First-principles data

Formula  Symmetry  Method  Remark  Mixing enthalpy with respect to P312 RaIrPtO6 and P312 RaIrPtSe6 [meV atom⁻¹]
RaIrPtSe4O2  C2  mBEEF  doubtful: it includes the strain energy of another functional's geometry  38.51